Computed values

## (110) face of rutile TiO2 without adsorbates, etch step CF3I(g) → CF3 (on 1 O and 1 Ti) + I (on 1 Ti) (CF3I breaking its C-I bond), surface area of 1.15 nm² per cell
RPBE//r2SCAN+rVV10 results
remark: not checked against measurements; sensitive to the slab's thickness
intrinsic barrier from the adsorbed state: 2.18 eV
ETS relative to the separated reactants: 2.36 eV
reverse barrier: 2.93 eV
overall barrier (largest rise from any state to a later one): 2.36 eV

## hydroxylated monoclinic ZrO2(-111), with 4.5 bridging OH per nm², reaction O-H* + Hf(NMe2)4 → O-Hf(NMe2)3* + HNMe2 (Hf(NMe2)4 = tetrakis(dimethylamido)hafnium), 1.33 nm² cell
optB88-vdW//r2SCAN+rVV10 results
remark: r2SCAN+rVV10 missed its lab check on barriers; includes a rearrangement of the surface
transition-state energy relative to the adsorbed state: 0.52 eV

## α-quartz SiO2(0001) with 9.7 geminal silanols per nm², etch step (*O)2SiF2 + Cl2(g) → (*O)SiClF2 + *OCl (Cl2 breaking the Si-O back bond), 1.44 nm² cell
RPBE//r2SCAN+rVV10 results
remark: r2SCAN+rVV10 missed its lab check on barriers; a lower path may exist
ΔE‡ relative to the adsorbed reactants: 2.96 eV
ETS (relative to separated reactants): 3.01 eV
overall energy barrier (largest rise from any state to a later one): 3.01 eV

## a-HfO2 with a surface OH coverage of 6.7 per nm², reaction ZrCl4 → ZrCl3* + Cl*, A = 1.19 nm² per cell
optB88-vdW//r2SCAN+rVV10 results
remark: r2SCAN+rVV10 missed its lab check on barriers; includes a surface proton's move; one patch of a glass that a learned potential made
transition-state energy relative to the adsorbed state: 0.88 eV

## Si0.5Ge0.5(100) (2×1) reconstruction with one Cl on each atom of the dimers, etch step (*Ge)(*GeCl)(*Si)SiCl + H(g) → (*Ge)(*Si)SiHCl + *GeCl• (H• breaking the Si-Ge dimer bond, from the Si side), surface area of 1.22 nm² per cell
r2SCAN+rVV10 results
remark: this method missed its lab check on barriers; no saddle was found; one random arrangement of the alloy; semilocal DFT tends to lower or remove radicals' barriers
ETS − EIS: 0.00 eV

## adsorbate-free Re(0001), etch step CH3Cl(g) → CH3 (on 3 Re) + Cl (on 3 Re) (CH3Cl breaking its C-Cl bond), surface area of 1.05 nm² per cell
rev-vdW-DF2//r2SCAN+rVV10 results
remark: not checked against measurements; its electronic state is in doubt
intrinsic barrier from the adsorbed state: 0.46 eV
ETS relative to the separated reactants: -0.13 eV
reverse barrier: 2.53 eV
overall barrier (largest rise from any state to a later one): 0.46 eV

## pristine TiN(100), reaction benzaldehyde → C7H5O* + H* (by C-H scission, with the H going to the surface's N), A = 1.16 nm² per cell
r2SCAN+rVV10 results
remark: this method missed its lab check on barriers
transition-state energy relative to the adsorbed state: 2.15 eV
apparent activation energy relative to the separated reactants: -0.20 eV

## Si(100)-(2×1):H with one H on each dimer atom, etch step (*Si)2(*SiH)SiH + HF(g) → (*Si)2SiHF + *SiH2 (HF breaking the Si-Si dimer bond), surface area of 1.18 nm² per cell
RPBE//r2SCAN+rVV10 results
remark: r2SCAN+rVV10 missed its lab check on barriers
intrinsic barrier from the adsorbed state: 1.50 eV
ETS relative to the separated reactants: 1.54 eV
reverse barrier: 2.30 eV
overall barrier (largest rise from any state to a later one): 1.54 eV

## otherwise H-terminated Ge(110), reaction SiHCl3(g) → SiHCl2* + Cl* (dissociative adsorption) at two bonded surface atoms (bare Ge and bare Ge), A = 1.36 nm² per surface cell
RPBE//r2SCAN+rVV10 results
remark: r2SCAN+rVV10 missed its lab check on barriers
forward reaction barrier from the adsorbed state: 0.70 eV
TS energy vs. separated reactants: 0.94 eV
reverse barrier: 1.32 eV
overall energy barrier (largest rise from any state to a later one): 0.94 eV

## amorphous Si3N4 with 4.3 NH2 and 4.3 NH per nm², reaction N-H* + Hf(OiPr)4 → N-Hf(OiPr)3* + iPrOH (Hf(OiPr)4 = tetraisopropoxohafnium), 2.33 nm² cell
HSE06-D3(BJ)//r2SCAN+rVV10 results
remark: r2SCAN+rVV10 missed its lab check on barriers; its edge-sharing tetrahedra may be unusually reactive; one patch of a glass that a learned potential made; the slab has a lower form
transition-state energy relative to the adsorbed state: 0.93 eV
apparent activation energy relative to the separated reactants: -1.22 eV

## W(110) + 3.5 F nm⁻² (terrace), etch step *WF2 + *F → WF3(g) (the W is an adatom, and takes F from the terrace), surface area of 1.13 nm² per cell
rev-vdW-DF2//r2SCAN+rVV10 results
remark: not checked against measurements; a higher saddle may lie on the way; a lower path may exist
E_act: 0.96 eV
activation energy of the reverse reaction, measured from the adsorbed products: 0.06 eV

## bare cobalt(0001), reaction Ru(C6H6)(chd) → C12H13Ru* + H* (by C-H scission; Ru(C6H6)(chd) = (benzene)(1,3-cyclohexadiene)ruthenium), A = 0.84 nm² per cell
optB88-vdW//r2SCAN+rVV10 results
remark: r2SCAN+rVV10 missed its lab check on barriers; a higher saddle may lie on the way; crowded by its periodic images; the adsorbed molecule has a nearly broken bond
transition-state energy relative to the adsorbed state: 1.16 eV